Relaxed structures from a DFT study of SiH3SiHSiH3 adsorbed on Ni/Si-terminated NiSi(111) precovered with 0.6 iPr-dad per nm²

They can include metastable forms and reference structures, such as a clean host or a free molecule. Learned potentials proposed many of the starting structures, and made any amorphous part.

A slab (C8H23N2Ni56Si67), relaxed in rev-vdW-DF2 with the first 68 atoms held:
156
Lattice="12.7812 0 0 -2.3901 12.0786 0 0 0 27.5" pbc="T T F"
Si 12.391 1.375 6
Si 5.402 4.395 6
Si 11.195 7.415 6
Si 4.207 10.434 6
Ni 7.761 0.351 6.214
Ni 0.773 3.371 6.214
Ni 6.566 6.391 6.214
Ni -0.422 9.41 6.214
Si 2.795 2.331 6.349
Si 8.588 5.351 6.349
Si 1.6 8.37 6.349
Si 7.393 11.39 6.349
Si 8.068 2.721 6.425
Si 1.08 5.741 6.425
Si 6.873 8.76 6.425
Si -0.115 11.78 6.425
Ni 10.09 1.681 6.56
Ni 3.102 4.701 6.56
Ni 8.895 7.721 6.56
Ni 1.907 10.74 6.56
Si 5.46 0.657 6.774
Si 11.253 3.677 6.774
Si 4.265 6.697 6.774
Si 10.058 9.716 6.774
Ni 4.741 2.824 7.511
Ni 10.534 5.844 7.511
Ni 3.546 8.863 7.511
Ni 9.339 11.883 7.511
Ni 1.213 1.257 7.78
Ni 7.007 4.277 7.78
Ni 0.018 7.296 7.78
Ni 5.811 10.316 7.78
Si 7.483 0.404 8.517
Si 0.494 3.424 8.517
Si 6.288 6.443 8.517
Si -0.701 9.463 8.517
Ni 8.646 2.4 8.731
Ni 1.658 5.42 8.731
Ni 7.451 8.439 8.731
Ni 0.463 11.459 8.731
Si 10.668 1.36 8.866
Si 3.16 1.75 8.942
Si 3.68 4.379 8.866
Si 8.953 4.77 8.942
Si 9.473 7.399 8.866
Si 1.965 7.789 8.942
Si 2.485 10.419 8.866
Si 7.758 10.809 8.942
Ni 5.182 0.71 9.077
Ni 10.975 3.73 9.077
Ni 3.987 6.749 9.077
Ni 9.78 9.769 9.077
Si 6.345 2.706 9.291
Si -0.643 5.725 9.291
Si 5.15 8.745 9.291
Si -1.838 11.765 9.291
Ni -0.167 1.853 10.028
Ni 5.627 4.873 10.028
Ni -1.362 7.892 10.028
Ni 4.432 10.912 10.028
Ni 9.087 0.286 10.296
Ni 2.099 3.305 10.296
Ni 7.892 6.325 10.296
Ni 0.903 9.345 10.296
Si 8.368 2.453 11.033
Si 1.38 5.472 11.033
Si 7.173 8.492 11.033
Si 0.185 11.512 11.033
Ni 3.725 1.422 11.233
Ni 9.513 4.449 11.243
Ni 8.339 10.476 11.219
Ni 2.54 7.492 11.255
Si 5.742 0.362 11.408
Si 11.529 3.376 11.417
Si 4.558 6.421 11.399
Si 9.831 6.824 11.429
Si 10.36 9.444 11.411
Si 11.021 0.755 11.498
Ni 6.042 2.729 11.549
Si 4.027 3.799 11.459
Si 2.852 9.846 11.46
Ni -0.931 5.753 11.585
Ni 4.873 8.788 11.588
Ni -2.116 11.798 11.576
Si 0.259 7.745 11.738
Si 1.438 1.742 11.777
Si 7.218 4.74 11.842
Si 6.058 10.784 11.792
Ni 7.694 0.883 12.526
Ni 0.69 3.913 12.532
Ni 6.491 6.929 12.582
Ni -0.55 9.974 12.684
Ni 2.942 5.353 12.832
Ni 8.771 8.379 12.835
Ni 1.749 11.391 12.846
Ni 9.936 2.314 12.856
Si 3.376 1.371 13.626
Si 9.196 4.382 13.61
Ni 10.319 6.457 13.644
Si 8.048 10.442 13.613
Ni 11.559 0.456 13.732
Ni 4.501 3.462 13.673
Si 2.263 7.409 13.668
Ni 3.326 9.503 13.682
Si 6.426 2.321 13.899
Si 4.867 5.86 13.945
Ni -0.085 7.52 13.903
Ni 1.058 1.738 13.966
Si 11.865 2.838 14.046
Si -0.594 5.281 13.985
Si 5.306 8.432 13.961
Si 10.742 8.71 14.008
Ni 5.665 10.695 13.979
Si -1.528 11.604 14.011
Si 3.717 11.893 13.967
Ni 6.836 4.632 14.119
Si 8.139 6.66 14.22
Si 1.1 9.555 14.214
Si 9.31 0.512 14.259
Si 2.303 3.601 14.252
N 10.774 9.388 15.624
H 6.69 4.45 15.779
C -1.477 10.716 15.845
N 0.924 10.178 15.972
H 2.991 10.028 16.061
Si 7.399 5.819 16.258
H 8.09 9.448 16.308
H 9.868 7.715 16.395
C -0.137 10.822 16.401
H -2.166 11.347 16.43
H 9.839 3.827 16.598
H 4.736 0.311 16.741
C 10.105 8.731 16.764
C 2.179 10.214 16.788
H 1.995 8.092 17.248
H 5.535 8.297 17.206
C 8.791 9.412 17.156
H 0.012 11.54 17.216
H 4.37 6.162 17.255
Si 9.1 4.771 17.494
Si 5.68 6.84 17.505
H 8.952 10.443 17.511
C 2.448 11.557 17.455
H -0.822 8.037 17.666
C 2.152 9.047 17.773
H 3.483 11.557 17.825
C 11.048 8.581 17.956
H 8.309 8.857 17.977
H 10.077 5.737 18.085
H 3.113 8.993 18.305
H 1.791 11.743 18.319
H -1.445 9.565 18.362
H 1.348 9.176 18.513
H 8.491 3.992 18.619
H 10.551 8.025 18.764
H 6.006 6.708 18.964

A slab (C8H23N2Ni56Si67), relaxed in rev-vdW-DF2 with the first 68 atoms held:
156
Lattice="12.7812 0 0 -2.3901 12.0786 0 0 0 27.5" pbc="T T F"
Si 12.391 1.375 6
Si 5.402 4.395 6
Si 11.195 7.415 6
Si 4.207 10.434 6
Ni 7.761 0.351 6.214
Ni 0.773 3.371 6.214
Ni 6.566 6.391 6.214
Ni -0.422 9.41 6.214
Si 2.795 2.331 6.349
Si 8.588 5.351 6.349
Si 1.6 8.37 6.349
Si 7.393 11.39 6.349
Si 8.068 2.721 6.425
Si 1.08 5.741 6.425
Si 6.873 8.76 6.425
Si -0.115 11.78 6.425
Ni 10.09 1.681 6.56
Ni 3.102 4.701 6.56
Ni 8.895 7.721 6.56
Ni 1.907 10.74 6.56
Si 5.46 0.657 6.774
Si 11.253 3.677 6.774
Si 4.265 6.697 6.774
Si 10.058 9.716 6.774
Ni 4.741 2.824 7.511
Ni 10.534 5.844 7.511
Ni 3.546 8.863 7.511
Ni 9.339 11.883 7.511
Ni 1.213 1.257 7.78
Ni 7.007 4.277 7.78
Ni 0.018 7.296 7.78
Ni 5.811 10.316 7.78
Si 7.483 0.404 8.517
Si 0.494 3.424 8.517
Si 6.288 6.443 8.517
Si -0.701 9.463 8.517
Ni 8.646 2.4 8.731
Ni 1.658 5.42 8.731
Ni 7.451 8.439 8.731
Ni 0.463 11.459 8.731
Si 10.668 1.36 8.866
Si 3.16 1.75 8.942
Si 3.68 4.379 8.866
Si 8.953 4.77 8.942
Si 9.473 7.399 8.866
Si 1.965 7.789 8.942
Si 2.485 10.419 8.866
Si 7.758 10.809 8.942
Ni 5.182 0.71 9.077
Ni 10.975 3.73 9.077
Ni 3.987 6.749 9.077
Ni 9.78 9.769 9.077
Si 6.345 2.706 9.291
Si -0.643 5.725 9.291
Si 5.15 8.745 9.291
Si -1.838 11.765 9.291
Ni -0.167 1.853 10.028
Ni 5.627 4.873 10.028
Ni -1.362 7.892 10.028
Ni 4.432 10.912 10.028
Ni 9.087 0.286 10.296
Ni 2.099 3.305 10.296
Ni 7.892 6.325 10.296
Ni 0.903 9.345 10.296
Si 8.368 2.453 11.033
Si 1.38 5.472 11.033
Si 7.173 8.492 11.033
Si 0.185 11.512 11.033
Ni 3.733 1.421 11.236
Ni 2.544 7.46 11.216
Ni 9.524 4.469 11.256
Ni 8.322 10.498 11.267
Si 5.743 0.349 11.428
Si 11.54 3.396 11.408
Si 4.037 3.784 11.446
Si 4.544 6.41 11.409
Si 10.339 9.431 11.414
Si 11.024 0.785 11.465
Si 9.833 6.834 11.459
Si 2.845 9.809 11.485
Ni 6.065 2.724 11.582
Ni -0.93 5.772 11.581
Ni 4.876 8.769 11.577
Ni -2.131 11.802 11.576
Si 7.245 4.721 11.733
Si 1.441 1.724 11.791
Si 0.264 7.763 11.789
Si 6.037 10.787 11.756
Ni 0.695 3.904 12.539
Ni -0.493 9.942 12.539
Ni 7.679 0.891 12.568
Ni 6.425 6.935 12.674
Ni 9.949 2.347 12.826
Ni 2.95 5.303 12.845
Ni 1.75 11.346 12.849
Ni 8.73 8.383 12.856
Si 3.385 1.307 13.634
Si 2.246 7.377 13.611
Ni 11.492 0.453 13.685
Ni 4.502 3.402 13.661
Si 9.241 4.38 13.669
Ni 10.301 6.482 13.677
Ni 3.374 9.472 13.716
Si 7.952 10.459 13.661
Ni 6.887 4.504 13.894
Si -0.523 5.37 13.948
Ni 5.642 10.761 13.93
Si -1.75 11.395 13.938
Ni 1.042 1.59 13.982
Si 6.399 2.264 13.992
Si 11.893 2.827 14.006
Si 4.917 5.668 13.979
Ni -0.143 7.644 13.971
Si 5.453 8.547 14.02
Si 10.704 8.873 13.971
Si 3.674 11.865 14.015
Si 2.294 3.499 14.234
Si 8.08 6.53 14.201
Si 1.132 9.529 14.241
Si 9.271 0.641 14.274
N 4.968 6.313 15.606
C 5.499 7.639 15.846
H 9.971 7.013 16.038
N 7.902 7.115 15.969
H 3.977 4.655 16.307
H 2.347 6.54 16.392
C 6.836 7.735 16.415
H 4.807 8.26 16.438
Si 8.97 1.118 16.567
C 4.301 5.626 16.729
H 8.469 2.523 16.777
C 9.162 7.143 16.779
H 9.281 9.318 16.823
H 9.027 4.997 17.134
C 3.05 6.359 17.22
H 3.682 11.877 17.198
H 11.948 2.088 17.286
H 6.973 8.425 17.257
H 9.332 11.748 17.317
H 6.15 4.767 17.486
C 9.4 8.461 17.503
H 5.524 10.333 17.501
Si 11.046 0.958 17.663
C 9.176 5.927 17.703
H 3.294 7.328 17.685
Si 5.092 11.757 17.679
C 5.282 5.33 17.862
H 10.434 8.471 17.875
H 2.535 5.75 17.977
H 10.148 5.864 18.214
H 5.642 6.261 18.331
H 8.738 8.6 18.372
H 8.384 6.001 18.464
H 4.79 4.735 18.646
H 10.843 0.991 19.148
H 5.115 12.041 19.152

A slab (C8H23N2Ni56Si67), relaxed in rev-vdW-DF2 with the first 68 atoms held:
156
Lattice="12.7812 0 0 -2.3901 12.0786 0 0 0 27.5" pbc="T T F"
Si 12.391 1.375 6
Si 5.402 4.395 6
Si 11.195 7.415 6
Si 4.207 10.434 6
Ni 7.761 0.351 6.214
Ni 0.773 3.371 6.214
Ni 6.566 6.391 6.214
Ni -0.422 9.41 6.214
Si 2.795 2.331 6.349
Si 8.588 5.351 6.349
Si 1.6 8.37 6.349
Si 7.393 11.39 6.349
Si 8.068 2.721 6.425
Si 1.08 5.741 6.425
Si 6.873 8.76 6.425
Si -0.115 11.78 6.425
Ni 10.09 1.681 6.56
Ni 3.102 4.701 6.56
Ni 8.895 7.721 6.56
Ni 1.907 10.74 6.56
Si 5.46 0.657 6.774
Si 11.253 3.677 6.774
Si 4.265 6.697 6.774
Si 10.058 9.716 6.774
Ni 4.741 2.824 7.511
Ni 10.534 5.844 7.511
Ni 3.546 8.863 7.511
Ni 9.339 11.883 7.511
Ni 1.213 1.257 7.78
Ni 7.007 4.277 7.78
Ni 0.018 7.296 7.78
Ni 5.811 10.316 7.78
Si 7.483 0.404 8.517
Si 0.494 3.424 8.517
Si 6.288 6.443 8.517
Si -0.701 9.463 8.517
Ni 8.646 2.4 8.731
Ni 1.658 5.42 8.731
Ni 7.451 8.439 8.731
Ni 0.463 11.459 8.731
Si 10.668 1.36 8.866
Si 3.16 1.75 8.942
Si 3.68 4.379 8.866
Si 8.953 4.77 8.942
Si 9.473 7.399 8.866
Si 1.965 7.789 8.942
Si 2.485 10.419 8.866
Si 7.758 10.809 8.942
Ni 5.182 0.71 9.077
Ni 10.975 3.73 9.077
Ni 3.987 6.749 9.077
Ni 9.78 9.769 9.077
Si 6.345 2.706 9.291
Si -0.643 5.725 9.291
Si 5.15 8.745 9.291
Si -1.838 11.765 9.291
Ni -0.167 1.853 10.028
Ni 5.627 4.873 10.028
Ni -1.362 7.892 10.028
Ni 4.432 10.912 10.028
Ni 9.087 0.286 10.296
Ni 2.099 3.305 10.296
Ni 7.892 6.325 10.296
Ni 0.903 9.345 10.296
Si 8.368 2.453 11.033
Si 1.38 5.472 11.033
Si 7.173 8.492 11.033
Si 0.185 11.512 11.033
Ni 3.715 1.432 11.248
Ni 9.524 4.443 11.225
Ni 2.54 7.486 11.249
Ni 8.338 10.478 11.212
Si 5.743 0.376 11.416
Si 11.537 3.384 11.395
Si 4.573 6.428 11.401
Si 10.337 9.422 11.411
Si 11.032 0.747 11.472
Si 4.039 3.81 11.458
Si 9.826 6.804 11.457
Si 2.844 9.857 11.46
Ni 6.052 2.747 11.58
Ni -0.923 5.75 11.587
Ni 4.863 8.798 11.582
Ni -2.116 11.775 11.563
Si 0.257 7.744 11.728
Si 1.429 1.734 11.84
Si 7.237 4.746 11.794
Si 6.059 10.785 11.789
Ni 7.692 0.884 12.541
Ni 6.505 6.931 12.536
Ni 0.694 3.908 12.567
Ni -0.568 9.969 12.673
Ni 9.929 2.285 12.829
Ni 2.986 5.414 12.815
Ni 8.75 8.334 12.852
Ni 1.747 11.412 12.856
Si 3.426 1.433 13.616
Si 9.196 4.34 13.624
Si 8.047 10.407 13.607
Ni 11.567 0.427 13.705
Ni 4.534 3.51 13.69
Ni 10.305 6.439 13.677
Si 2.244 7.421 13.654
Ni 3.316 9.518 13.676
Si 6.456 2.345 13.944
Si 11.836 2.822 13.941
Ni -0.109 7.54 13.883
Si 5.272 8.396 13.945
Ni 6.854 4.62 13.991
Si -0.575 5.303 13.996
Si 4.941 5.88 14.034
Si 10.709 8.713 14.001
Ni 5.652 10.671 13.969
Si -1.52 11.591 14.012
Si 3.716 11.907 14.001
Ni 1.088 1.759 14.124
Si 9.32 0.476 14.243
Si 2.34 3.768 14.212
Si 8.097 6.531 14.237
Si 1.089 9.554 14.18
N 10.733 9.4 15.614
H 1.085 1.593 15.827
C -1.448 10.7 15.85
N 0.921 10.033 15.975
H 2.98 9.814 16.061
Si 1.558 3.064 16.278
H 9.657 7.796 16.318
H 8.102 9.74 16.365
C -0.109 10.698 16.443
H -2.106 11.346 16.455
H 1.871 7.68 16.737
C 10.018 8.757 16.734
C 2.157 9.843 16.799
H 4.545 2.103 16.932
H 11.219 3.408 17.014
C 8.793 9.548 17.2
H -0.3 5.47 17.344
H 0.055 11.312 17.338
H 2.463 11.946 17.259
Si -0.258 3.983 17.463
H -0.969 7.827 17.532
C 2.083 8.473 17.473
H 9.071 10.515 17.648
Si 3.378 2.639 17.693
C 2.446 10.973 17.771
C 10.964 8.428 17.888
H 3.046 8.247 17.952
H 8.249 8.973 17.965
H 1.294 8.454 18.24
H 3.443 10.807 18.204
H 3.772 3.929 18.339
H -1.429 9.347 18.359
H 1.729 11.019 18.606
H 10.433 7.858 18.665
H 3.029 1.671 18.785
H -0.067 3.647 18.913
